{"formula": "RhHf", "sg": "Pm-3m, cubic", "xc": "DFT (PBE)", "local spin moment on Rh [μ_B]": 0.00}
{"formula": "Rh₂Si", "sg": "Pnma, orthorhombic", "xc": "revPBE", "local spin moment on Rh [μ_B]": 0.00}